Formula  System  Functional  Remark  Ru 3d5/2 core-level binding energy (CLBE, Fermi-level reference, aligned to one measured peak) [eV]  Ru 3d5/2 CLS relative to the substrate component [eV]  Initial-state contribution to the substrate-referenced ruthenium 3d5/2 binding-energy shift [eV]  Ru 3d5/2 core-level shift from the substrate line (final-state part only) [eV]
Ru(0001) (clean surface)  surface Ru atom (bonded to 9 Ru, and to F of the adsorbate; level with the adsorbate-free surface's top heavy atom; one of 9 alike) beside reacted ClF3 (split into Cl (on Ru) and 3 × F (on Ru)), surface concentration Γ = 0.99 nm⁻²  r2SCAN ΔSCF on r2SCAN+rVV10 geometries  its lab check passed, but had no case like this; other products may be lower  279.73  -0.27  -0.19  -0.08